compound; symmetry; measured; theory; result
Sr2LuIn3O8; Pmn2_1; -; r2SCAN; "density ρ 7.24 g cm⁻³; decomposition energy (negative if stable) 8 meV per atom; cohesive energy 5.29 eV/atom"
Ca2Pd; I4/mmm; -; r2SCAN; "density ρ 3.64 g cm⁻³; decomposition energy (negative if stable) 63 meV per atom; cohesive energy 3.23 eV/atom; DOS(E_F) 0.51 per eV per atom"
GeSbTe2; R-3m; GeSbTe2 (NaCl type, metastable, Fm-3m): density 6.48 g/cm³ (film, X-ray reflectometry); r2SCAN; "density ρ 6.53 g cm⁻³; decomposition energy (negative if stable) 171 meV per atom; cohesive energy 2.67 eV/atom; DOS(E_F) 0.72 per eV per atom"
BeHI; Cmc2_1; -; r2SCAN+rVV10; "density ρ 3.80 g cm⁻³; decomposition energy (negative if stable) -12 meV per atom; cohesive energy 2.94 eV/atom"
CaPtGe; P6_3/mmc; -; PBEsol; "density ρ 8.55 g cm⁻³; DOS(E_F) 0.42 per eV per atom"
cubic CsGeCl3; Pm-3m; CsGeCl3 (hexagonal): density 3.15 g/cm³ (298 K); r2SCAN+rVV10; "density ρ 3.61 g cm⁻³; decomposition energy (negative if stable) 20 meV per atom; cohesive energy 3.33 eV/atom"
ordered CsBr2.25Cl0.75; Pmn2_1; -; r2SCAN+rVV10; "density ρ 3.91 g cm⁻³; decomposition energy (negative if stable) 0 meV per atom; cohesive energy 2.47 eV/atom"
SrAgP; P6_3/mmc; -; PBE; "density ρ 5.29 g cm⁻³; decomposition energy (negative if stable) -63 meV per atom; cohesive energy 3.32 eV/atom"
HgGa2S4; Fd-3m; HgGa2S4 (defect chalcopyrite, I-4): density 5 g/cm³; r2SCAN; "density ρ 5.47 g cm⁻³; decomposition energy (negative if stable) 122 meV per atom; cohesive energy 3.12 eV/atom"
Li2AgSi; F-43m; -; r2SCAN; "density ρ 4.34 g cm⁻³; DOS(E_F) 0.26 per eV per atom"
VW2B4; Immm; -; r2SCAN; "density ρ 11.80 g cm⁻³; decomposition energy (negative if stable) 33 meV per atom; cohesive energy 6.99 eV/atom; DOS(E_F) 0.30 per eV per atom"
Pt3ZnGa8; Pm-3m; -; PBEsol; "density ρ 9.61 g cm⁻³; DOS(E_F) 0.39 per eV per atom"